Calculated properties

diamond cubic Si, iron at a substitutional site (Fe(Si)), charge 0, spin 2, about Cs symmetry, nucleus: Fe with 4 Si at 2.39 to 2.44 Å, part of the defect and with the most spin | r2SCAN on HSE06 geometries (remark: transition-metal guests' couplings missed their lab check; the orbital term is left out, and may be large) | isotropic component of the ⁵⁷Fe A tensor -0.29 MHz | axial component T of the ⁵⁷Fe hyperfine tensor (A∥ = a_iso + 2T) -1.17 MHz